Computed values

DFT (r2SCAN) run on Ti3Co2Zn [P4/mmm, tetragonal] finished: shear modulus = 78.1 GPa, Young's modulus (Y) = 199 GPa, lateral contraction ratio ν = 0.27, mass per unit volume = 6.46 g/cc, bulk modulus of elasticity = 146 GPa, universal anisotropy index A^U = 0.32
DFT (r2SCAN) run on LaPd2Al10 [Fmmm] finished: shear modulus = 49.0 GPa, Young's modulus (Y) = 126 GPa, lateral contraction ratio ν = 0.29, mass per unit volume = 4.63 g/cc, bulk modulus of elasticity = 98.8 GPa, universal anisotropy index A^U = 0.23
DFT (r2SCAN) run on BaGe(SO4)2 [R-3m] finished: shear modulus = 19.4 GPa, Young's modulus (Y) = 52.8 GPa, lateral contraction ratio ν = 0.36, mass per unit volume = 4.29 g/cc, bulk modulus of elasticity = 61.6 GPa, universal anisotropy index A^U = 2.2
DFT (r2SCAN) run on ordered Cs1.5Na0.5WO4 [P-3m1, trigonal] finished: shear modulus = 12.0 GPa, Young's modulus (Y) = 31.2 GPa, lateral contraction ratio ν = 0.31, mass per unit volume = 5.27 g/cc, bulk modulus of elasticity = 26.6 GPa, universal anisotropy index A^U = 2.0
DFT (r2SCAN) run on Ag2Mg2AsO6 [C2/m, monoclinic] finished: shear modulus = 38.8 GPa, Young's modulus (Y) = 101 GPa, lateral contraction ratio ν = 0.31, mass per unit volume = 5.41 g/cc, bulk modulus of elasticity = 68.1 GPa, universal anisotropy index A^U = 11
DFT (r2SCAN) run on TiPdCuAu [I-4m2, tetragonal] finished: shear modulus = 48.3 GPa, Young's modulus (Y) = 132 GPa, lateral contraction ratio ν = 0.37, mass per unit volume = 11.6 g/cc, bulk modulus of elasticity = 171 GPa, universal anisotropy index A^U = 1.4
r²SCAN+rVV10 run on Ba2GeP2 [P21/c] finished: shear modulus = 25.9 GPa, Young's modulus (Y) = 64.5 GPa, lateral contraction ratio ν = 0.24, mass per unit volume = 4.62 g/cc, bulk modulus of elasticity = 41.8 GPa, universal anisotropy index A^U = 0.73
r²SCAN+rVV10 run on Ag2GaGeTe4 [I-4, tetragonal] finished: shear modulus = 7.3 GPa, Young's modulus (Y) = 20.7 GPa, lateral contraction ratio ν = 0.42, mass per unit volume = 5.77 g/cc, bulk modulus of elasticity = 45.4 GPa, universal anisotropy index A^U = 0.44